Compound  Space group  Case  Functional  Remark  Result
TiO2  I41/amd  cleavage on the (001) plane, anatase structure  r2SCAN meta-GGA  this method missed its lab check; leaves out plastic flow and lattice trapping  Griffith fracture toughness K_Ic 0.60 MPa m^0.5
CuZn  Pm-3m  cleavage on the (110) plane  r2SCAN meta-GGA  this method missed its lab check; leaves out plastic flow and lattice trapping  Griffith fracture toughness K_Ic (min. over crack front orientations) 0.482 MPa m^0.5; Griffith K_Ic for the toughest crack-front direction 0.709 MPa m^0.5